Pt2Pb3Se2Te3 in R3m, rhombohedral
functional: r²SCAN
formation energy from the elements: -0.34 eV per atom

Cd6SeS3Te2 in C2
functional: Stillinger-Weber (force field)
remark: without LO-TO splitting
ω_max(Γ): 366 cm^-1